Calculated properties

We ran GGA-PBEsol on the (11-20) facet of TiMo2SiC4 (space group P3m1, No. 156) (6.6 Å thick layer) and found that its surface energy is 2.04 J/m².
When the (100) facet of SrZn2Ge2 (space group P4/nmm, No. 129) (8.7 Å thick layer) is calculated with MS-B86bl, the density of states within about 0.2 eV of the Fermi level is 0.315 states/eV per atom.
We ran GGA-PBEsol on a nanosheet of SnSb3Te6 (remark: doubtful) and found that its density of states within about 0.4 eV of the Fermi level is 0.361 states/eV per atom.
We ran PET-MAD-S 1.6 (machine-learned potential) on a neutral Cd interstitial in Cd3HgSe4 (space group Pm) (under -1.2% of biaxial strain in the (100) plane ({0001} on the underlying hexagonal axes), 32-atom cell, from the pure elements) (remark: doubtful: a label or description may not fit the structure that was computed) and found that its defect formation energy is 0.68 eV.
When ordered CaMgSi0.25Ge0.75 (space group I4mm, No. 107) is calculated with SevenNet-0 (machine-learned potential), the shear modulus (Hill average) is 16.97 GPa, the Young's modulus (Hill average) is 45.53 GPa, the highest zone-centre vibration of the computed cell is 256.0 cm⁻¹, the energy of mixing from CaMgGe and CaMgSi in the P4/nmm structure is 0.070 meV/atom, the Poisson's ratio (Hill average) is 0.342 and the longitudinal speed of sound in a polycrystal is 4.903 km/s.
When a Mo dopant on a Ti site (Mo_{Ti}) (next to 12 Nb and 2 Ti) in Ti3Nb13 (space group Amm2, No. 38) (substituted fraction x = 1/6) is calculated with HSE (remark: doubtful: it includes the strain energy of another functional's geometry), the substitution energy is -0.53 eV.
When a (10-10)-oriented film of GdPdSb (≈8 Å thick, Pd → Pt substitution at the outermost Pd sites) is calculated with PBEsol+U+SOC, the density of states within about 0.2 eV of the Fermi level is 0.402 states/eV per atom, the largest spin moment on one atom is 6.947 μB and the largest orbital moment on one atom, in size is 0.024 μB.
When VPd5 (space group Cmmm, No. 65) is calculated with LDA, the density of states within about 0.2 eV of the Fermi level is 1.054 states/eV per atom, the spin polarisation near the Fermi level is 36.24 % and the largest spin moment on one atom is 0.849 μB.